Ba3SrTi4O10 [I4/mmm] / rMS-RPBEl / average DOS within approximately ±0.4 eV of the Fermi level: 0.307 states/eV per atom / near-E_F spin polarization: 15.76 % / maximum atom-resolved spin moment: 0.264 μ_B
Ag₂CoSc₃ [Cmmm, orthorhombic], (001)-plane biaxial strain: +2.4%, cell clamped out of plane / LDA / average DOS within approximately ±0.4 eV of the Fermi level: 0.796 states/eV per atom / elastic strain energy: 14.30 meV/atom / half-trace of the in-plane stress tensor (compression negative): 5.318 GPa
NbSn₂TiSe₈ [P3m1, trigonal] / rVV10 / average DOS within approximately ±0.4 eV of the Fermi level: 0.387 states/eV per atom
Ti3Ag3Au [Cmmm] / r2SCAN / average DOS within approximately ±0.4 eV of the Fermi level: 0.502 states/eV per atom / near-E_F spin polarization: 6.94 % / maximum atom-resolved spin moment: 0.680 μ_B
Co₄HfGe₆ [I4̄2m, tetragonal] / HSE06 (remark: doubtful: the average over energy may be far from the value at the Fermi level itself, and can even change the other way) / average DOS within approximately ±0.4 eV of the Fermi level: 0.350 states/eV per atom
V₂Ta₂NiCo₆ [P3m1, trigonal], -4.5% biaxial strain parallel to (0001) / HSEsol / average DOS within approximately ±0.4 eV of the Fermi level: 0.377 states/eV per atom
C₂₀H₂₀F₆O₄PS₁₂ [P1̄, triclinic], -1.5% uniaxial strain parallel to [010] / r²SCAN+D4 / average DOS within approximately ±0.4 eV of the Fermi level: 0.068 states/eV per atom
SrCuTeO6 [P312] / rSCAN / average DOS within approximately ±0.4 eV of the Fermi level: 0.294 states/eV per atom / near-E_F spin polarization: 88.05 % / maximum atom-resolved spin moment: 0.490 μ_B
V₂Nb₂Ti₃N₇ [R3m, rhombohedral], at a pressure of 5 GPa / AM05 / average DOS within approximately ±0.4 eV of the Fermi level: 0.565 states/eV per atom
NiPd₄Mn [P1̄, triclinic] / PBEsol / average DOS within approximately ±0.4 eV of the Fermi level: 1.202 states/eV per atom / near-E_F spin polarization: -21.85 % / max. Γ phonon freq. (computed cell): 236.6 cm⁻¹ / maximum atom-resolved spin moment: 3.765 μ_B
Ag₄SiCSe₆ [Pm, monoclinic] / PBEsol / average DOS within approximately ±0.4 eV of the Fermi level: 0.153 states/eV per atom
Ti3NbMn4 [Fmmm] / r2SCAN / average DOS within approximately ±0.4 eV of the Fermi level: 1.029 states/eV per atom
Cu₄Mg₂CaSr [P4/mmm, tetragonal], uniaxial strain ∥ [100]: +2%, transverse dimensions constant / PBEsol / average DOS within approximately ±0.4 eV of the Fermi level: 0.427 states/eV per atom / elastic strain energy: 1.384 meV/atom / uniaxial stress σ (positive in tension): 1.397 GPa
Sn₅Se₇ [P3̄m1, trigonal] / mBEEF / average DOS within approximately ±0.4 eV of the Fermi level: 0.416 states/eV per atom
Ti₃Zr₃C₂N₄ [Pmm2, orthorhombic] / rVV10 / average DOS within approximately ±0.4 eV of the Fermi level: 0.349 states/eV per atom
SnCdAs₂ [Pmn2₁, orthorhombic] / HSE06 / average DOS within approximately ±0.4 eV of the Fermi level: 0.030 states/eV per atom